trigonal MoSiSe4 (P-3m1) / vdW-DF-cx / calculated energy band gap: 0.00 eV
cubic GaN (Pm-3n) / HSE06, on the structure from r2SCAN, of the electrons alone, at long wavelengths / birefringence Δn calculated with HSE06: 0.000 / refractive index n (HSE06): 2.080; vs lab value: GaN (wurtzite, P63mc): refractive index = 2.3 (at 1550 nm)